Simulation summary

Y₂PtSi₃ (P6/mmm, hexagonal) / optB88-vdW / density of states N(E) averaged over approximately EF ± 0.4 eV 0.327 states/eV per atom
RbCrSe2 (P-3m1) / DFT (PBEsol) / theoretical widest gap in the density of states around EF 0.840 eV / theoretical electronic gap between occupied and empty levels 0.840 eV
SiN₂ (Pa-3, cubic) / AM05 / theoretical widest gap in the density of states around EF 5.093 eV / theoretical electronic gap between occupied and empty levels 5.093 eV
Zr₃PdNiCuAl₃ (P-6, hexagonal) / DFT (PBEsol) / formation enthalpy -0.64 eV per atom